## HfTiSnS6 [Cm], 2D slab, 1 ML
rVV10 results
remark: doubtful
conduction band minimum below the vacuum level: 5.8 eV

## Mg2SeI2, neutral selenium vacancy in a sheet, 35-site supercell
r2SCAN results
conduction band minimum below the vacuum level: 3.2 eV

## YNbO4 [P2/c], (010) surface, 16.2 Å film
EV93 results
conduction band minimum below the vacuum level: 3.3 eV

## AlVO4 [Cmcm], (110) surface, 13.6 Å film
PBEsol results
conduction band minimum below the vacuum level: 6.4 eV

## PtSSe [C2/m], 2D slab, 4-layer-thick film
LDA results
conduction band minimum below the vacuum level: 5.0 eV

## CsZnAs [P-6m2], (11-20) surface, 4.2 Å film
HISS+SOC results
conduction band minimum below the vacuum level: 1.4 eV

## Li2SeI6 [R-3], 2D slab, 3-layer-thick film
HISS+SOC results
conduction band minimum below the vacuum level: 4.5 eV

## CaAlAsO [P63mc], (11-20) surface plane, 3.9 Å thin film
sX-LDA results
conduction band minimum below the vacuum level: 2.7 eV

## CsHg2GaSe4, (001) film, about 9 Å thick (on the ordered crystal's own axes)
vdW-DF results
conduction band minimum below the vacuum level: 3.4 eV

## InSnTe [R-3m], 2D slab, 2-layer-thick film
SG4 results
conduction band minimum below the vacuum level: 4.4 eV

## CuAlF6 [R-3], (11-20) surface plane, 4.8 Å thin film
r2SCAN results
conduction band minimum below the vacuum level: 9.3 eV

## CaGeSeO6 [P312], (11-20) surface plane, 7.3 Å thin film
HISS+SOC results
conduction band minimum below the vacuum level: 4.0 eV

## GaAl4PAs4 [Imm2], (100) surface plane, 4.0 Å thin film
HSE06 results
conduction band minimum below the vacuum level: 3.4 eV

## BaFe2H6 [P6/mmm], (10-11) surface plane, 6.2 Å thin film
r2SCAN+rVV10 results
conduction band minimum below the vacuum level: 3.3 eV

## NiWO4 [P2/c], (010) surface, 11.2 Å film
HSE06 results
remark: not the ground state
conduction band minimum below the vacuum level: 5.5 eV

## Hg2Zn3S2Te3 [Imm2], (010) surface plane, 8.5 Å thin film
HSE06 results
conduction band minimum below the vacuum level: 3.9 eV

## MgC2 [P42/mnm], (110) surface plane, 8.3 Å thin film
r2SCAN results
conduction band minimum below the vacuum level: 3.5 eV

## AgCoCl3, 2D slab
HSE06 results
conduction band minimum below the vacuum level: 4.4 eV

## Pb2SnS3 [Imm2], (010) surface plane, 8.8 Å thin film
HSE06 results
conduction band minimum below the vacuum level: 3.1 eV

## Mg3SSe2 [Immm], (100) surface plane, 5.7 Å thin film
HSE06 results
conduction band minimum below the vacuum level: 3.9 eV

## Rb2PdH4 [P42/mnm], (100) surface plane, 14.5 Å thin film
HSE06 results
conduction band minimum below the vacuum level: 1.1 eV

## MgCuInTe3 [Cm], (010) surface plane, 4.4 Å thin film
PBEsol results
conduction band minimum below the vacuum level: 3.7 eV

## La2YIn3Te6 [C2/m], (010) surface, 6.7 Å film
BEEF-vdW results
conduction band minimum below the vacuum level: 3.6 eV

## RhTeBr, 2D slab
HISS results
conduction band minimum below the vacuum level: 5.1 eV